We ran r²SCAN on Ruddlesden–Popper O7Sr3Ti2(001) [No. 139] and found that its ionization potential (IP) is 4.03 eV.

We ran r2SCAN+rVV10 on triclinic BrF5Nb2O2(001) [No. 2] and found that its ionization potential (IP) is 8.30 eV.

We ran r²SCAN on the (001) surface of CaCd4O5 [I4/m] and found that its ionization potential (IP) is 4.91 eV.

When orthorhombic Be2N3P(100) [No. 36] is calculated with r²SCAN, the ionization potential (IP) is 6.45 eV.

When the (10-10) surface of Be19SiO2N10 [P63/mmc] is calculated with r²SCAN, the ionization potential (IP) is 4.53 eV.

When rhombohedral Fe3IrO6(11-20) [No. 148] is calculated with r²SCAN, the ionization potential (IP) is 5.08 eV.

When trigonal B5C2N5(11-20) [No. 156] is calculated with r²SCAN, the ionization potential (IP) is 5.63 eV.

We ran r²SCAN on monoclinic Fe2GeO5(11-1) [No. 10] and found that its ionization potential (IP) is 5.93 eV.

We ran r²SCAN on chalcopyrite-type copper iron diselenide(100) and found that its ionization potential (IP) is 5.85 eV.

We ran r²SCAN on triclinic tungstia(001) and found that its ionization potential (IP) is 8.11 eV.

When monoclinic ordered Zr0.5Ti0.5O2(010) [No. 15] is calculated with r²SCAN, the ionization potential (IP) is 8.22 eV.

We ran r²SCAN on the (10-10) facet of hexagonal silver(III) fluoride (AgF3) [No. 178] and found that its ionization potential (IP) is 9.58 eV.

We ran r²SCAN on orthorhombic ordered Mg0.75Hg0.25O(010) [No. 31] and found that its ionization potential (IP) is 6.09 eV.

When orthorhombic Na2O7Se2(100) [No. 43] is calculated with r²SCAN, the ionization potential (IP) is 7.42 eV.

When the (01-12) facet of rhombohedral manganic fluoride (MnF3) [No. 148] is calculated with r2SCAN+U, the ionization potential (IP) is 7.54 eV.

We ran r2SCAN+rVV10 on monoclinic BNO4(100) [No. 14] and found that its ionization potential (IP) is 7.60 eV.

We ran r²SCAN on the (100) facet of cubic tellurium(VI) oxide (TeO3) [No. 227] and found that its ionization potential (IP) is 7.07 eV.

When trigonal CF2Sc2(0001) [No. 164] is calculated with r2SCAN+rVV10, the ionization potential (IP) is 4.98 eV.

We ran r2SCAN+D4 on the (10-14) facet of rhombohedral silver antimony diselenide (AgSbSe2) [No. 166] and found that its ionization potential (IP) is 4.29 eV.

When cubic P6S2Zn11(100) [No. 217] is calculated with r2SCAN+rVV10, the ionization potential (IP) is 5.36 eV.

When orthorhombic AsB3P2(010) [No. 44] is calculated with r2SCAN+rVV10, the ionization potential (IP) is 5.66 eV.

When orthorhombic AsSSm(100) [No. 62] is calculated with r²SCAN (remark: 4f levels left out), the ionization potential (IP) is 5.44 eV.

We ran r2SCAN+rVV10 on tetragonal AsLiMn(001) [No. 129] and found that its ionization potential (IP) is 3.44 eV.

We ran r²SCAN on the (110) surface of chalcopyrite CuAlS2 [I-42d] and found that its ionization potential (IP) is 5.65 eV.